We ran r²SCAN+SOC on the P_{As} defect (site 3 of 7) in In₆GaAs₇ in Cm (substitution level 1/21) and found that its substitution energy E_sub is 0.0 eV.
When Zn substituting for Al in Ni3CuAl4 in Im-3m (1 in 16) is calculated with LDA (remark: doubtful: it includes the strain energy of another functional's geometry), the substitution energy E_sub is 0.7 eV.
When the Cr_{Fe} defect in Fe₃Ga in Pm3̄n (substitution level 1/24) is calculated with PET-OMat-S (machine-learned potential), the substitution energy E_sub is 0.4 eV.
We ran r²SCAN+rVV10 on the Re_{Zr} defect (3-fold site) in hexagonal zirconium monoxide in P6̄2m (substitution level 1/18) and found that its substitution energy E_sub is 6.1 eV.
We ran optB86b-vdW on niobium-site vanadium in B-niobium pentoxide (substitution level 1/8) (remark: doubtful: it includes the strain energy of another functional's geometry) and found that its substitution energy E_sub is 1.8 eV.
We ran r²SCAN+rVV10 on the Ge_{Sb} defect in Sb₂STe₂ in R3̄m (substitution level 1/14) and found that its substitution energy E_sub is 0.6 eV.
We ran r²SCAN+SOC on the Ta_{Sc} defect in Heusler ScPd₂Sn (substitution level 1/8) and found that its substitution energy E_sub is 2.2 eV.
When the La_{Ca} defect in CaRuO₄ in I4₁/amd (substitution level 1/6) is calculated with optB88-vdW (remark: doubtful: it includes the strain energy of another functional's geometry), the substitution energy E_sub is -1.6 eV.
When the Zn_{Sb} defect in Rb₃SbF₆ in R3 (substitution level 1/4) is calculated with r²SCAN, the substitution energy E_sub is 0.4 eV.
We ran LDA on the P_{As} defect (next to 1 Ga and 3 In) in In₆GaAs₃Sb₄ in P1 (substitution level 1/6) (remark: doubtful: it includes the strain energy of another functional's geometry) and found that its substitution energy E_sub is 0.1 eV.
When Sb substituting for Sn (site 2 of 2) in NbMoSn2S8 in Pmm2 (1 in 4) is calculated with optB88-vdW (remark: doubtful: it includes the strain energy of another functional's geometry), the substitution energy E_sub is 0.3 eV.
We ran SevenNet-0 (machine-learned potential) on As substituting for S (site 3 of 3) in La3AgSnS7 in P63 (1 in 28) and found that its substitution energy E_sub is 2.0 eV.
When the S_{As} defect (site 2 of 3) in CuSn₂As₃ in Cc (substitution level 1/18) is calculated with HSE06 (remark: doubtful: it includes the strain energy of another functional's geometry), the substitution energy E_sub is 0.3 eV.
When the Au_{Cu} defect in Ir₄Cu₃O₁₂ in Im3̄ (substitution level 1/6) is calculated with SG4, the substitution energy E_sub is 1.5 eV.
We ran r²SCAN+D3(BJ)-ATM on the Zn_{Al} defect in Cu₂AlBS₄ in I4̄ (substitution level 1/4) and found that its substitution energy E_sub is 1.4 eV.
We ran r²SCAN on the Sb_{Si} defect in dizirconium silicide in I4/mcm (substitution level 1/8) and found that its substitution energy E_sub is 0.5 eV.
When the Al_{Zn} defect (site 1 of 3) in MgLa₂Pt₃Zn₄ in C222 (substitution level 1/12) is calculated with HSE06, the substitution energy E_sub is -0.6 eV.
We ran PET-OMat-S (machine-learned potential) on the Mn_{Ni} defect in Mg₂Ni₃As in R3̄m (substitution level 1/12) and found that its substitution energy E_sub is 0.6 eV.
We ran r²SCAN on Ge substituting for Sb (site 2 of 4) in In3Ga2PSb4 in R3m (1 in 16) and found that its substitution energy E_sub is 0.6 eV.
When Se substituting for Br (next to 3 Sc and 1 Y) in Y2Sc2BBr5 in C2/m (1 in 15) is calculated with r²SCAN+rVV10, the substitution energy E_sub is -0.2 eV.
We ran r²SCAN on the Zn_{In} defect (site 1 of 2) in ScInAlN₃ in P3m1 (substitution level 1/6) and found that its substitution energy E_sub is 1.2 eV.
We ran r²SCAN on the C_{N} defect in Zr₂InN MAX phase (substitution level 1/8) and found that its substitution energy E_sub is 1.3 eV.
We ran optB88-vdW on the Zr_{Hf} defect (9-fold site) in Hf₂MoPtSi₂ in Pmn2₁ (substitution level 1/8) (remark: doubtful: it includes the strain energy of another functional's geometry) and found that its substitution energy E_sub is -0.1 eV.
We ran HSE06 on the Li_{Cu} defect in RuCu₃Al₈ in Pm3̄m (substitution level 1/6) and found that its substitution energy E_sub is 1.2 eV.